DFT results

Task: estimate the HSE result for a (110) slab of orthorhombic V3AsN (space group Cmcm) (5.9 Å thick).
Answer: DOS within ~0.2 eV of EF 0.515 states/eV per atom